Computed values

According to r2SCAN, Pt9La2Ca in R-3m has an absorption cross section per particle volume (C_abs/V) for a small sphere immersed in water, 400 to 700 nm of 15 μm²/μm³ and an absorption cross section per particle volume (C_abs/V) for a small sphere immersed in water, 700 to 1350 nm of 4.7 μm²/μm³.
At the r²SCAN+rVV10 level, Sr2CuAuSb2 in P-6m2 shows an absorption cross section per particle volume (C_abs/V) for a small sphere immersed in water, 400 to 700 nm of 13 μm²/μm³ and an absorption cross section per particle volume (C_abs/V) for a small sphere immersed in water, 700 to 1350 nm of 1.2 μm²/μm³.
At the r2SCAN level, Pd6In5Ga in Cmmm shows an absorption cross section per particle volume (C_abs/V) for a small sphere immersed in water, 400 to 700 nm of 28 μm²/μm³ and an absorption cross section per particle volume (C_abs/V) for a small sphere immersed in water, 700 to 1350 nm of 4.0 μm²/μm³.
At the r2SCAN level, GaZnAg2Sc4 in R-3m shows an absorption cross section per particle volume (C_abs/V) for a small sphere immersed in water, 400 to 700 nm of 20 μm²/μm³ and an absorption cross section per particle volume (C_abs/V) for a small sphere immersed in water, 700 to 1350 nm of 9.8 μm²/μm³.
According to r2SCAN, Rh4Ge3P in Pm has an absorption cross section per particle volume (C_abs/V) for a small sphere immersed in water, 400 to 700 nm of 10 μm²/μm³ and an absorption cross section per particle volume (C_abs/V) for a small sphere immersed in water, 700 to 1350 nm of 3.6 μm²/μm³.
According to r2SCAN, Ti4PdZn in P4/mmm has an absorption cross section per particle volume (C_abs/V) for a small sphere immersed in water, 400 to 700 nm of 15 μm²/μm³ and an absorption cross section per particle volume (C_abs/V) for a small sphere immersed in water, 700 to 1350 nm of 3.8 μm²/μm³.
According to r2SCAN, AlRuY2C in P4/mmm has an absorption cross section per particle volume (C_abs/V) for a small sphere immersed in water, 400 to 700 nm of 13 μm²/μm³ and an absorption cross section per particle volume (C_abs/V) for a small sphere immersed in water, 700 to 1350 nm of 6.4 μm²/μm³.
According to r2SCAN, ZnLa8 in I4/mmm has an absorption cross section per particle volume (C_abs/V) for a small sphere immersed in water, 400 to 700 nm of 13 μm²/μm³ and an absorption cross section per particle volume (C_abs/V) for a small sphere immersed in water, 700 to 1350 nm of 2.9 μm²/μm³.
According to r2SCAN, V2P in Pnma has an absorption cross section per particle volume (C_abs/V) for a small sphere immersed in water, 400 to 700 nm of 13 μm²/μm³ and an absorption cross section per particle volume (C_abs/V) for a small sphere immersed in water, 700 to 1350 nm of 4.6 μm²/μm³.
At the r2SCAN level, Ag2Mg4Ca in Cmmm shows an absorption cross section per particle volume (C_abs/V) for a small sphere immersed in water, 400 to 700 nm of 18 μm²/μm³ and an absorption cross section per particle volume (C_abs/V) for a small sphere immersed in water, 700 to 1350 nm of 1.6 μm²/μm³.
According to r2SCAN, Ti3Ni4P4 in Pm has an absorption cross section per particle volume (C_abs/V) for a small sphere immersed in water, 400 to 700 nm of 13 μm²/μm³ and an absorption cross section per particle volume (C_abs/V) for a small sphere immersed in water, 700 to 1350 nm of 4.3 μm²/μm³.
At the r2SCAN level, Pt9YLa2 in R-3m shows an absorption cross section per particle volume (C_abs/V) for a small sphere immersed in water, 400 to 700 nm of 14 μm²/μm³ and an absorption cross section per particle volume (C_abs/V) for a small sphere immersed in water, 700 to 1350 nm of 4.4 μm²/μm³.